DFT results

Formula	Symmetry	Method	Result
Sc₄HfAl₃	P4/mmm	r²SCAN	optical absorption per unit volume of a small spherical particle in water between 400 and 700 nm 15 μm²/μm³; optical absorption per unit volume of a small spherical particle in water between 700 and 1350 nm 4.5 μm²/μm³
LaAu₃F₁₂	R3̄c	r²SCAN	effective mass of electrons 8.90 m_0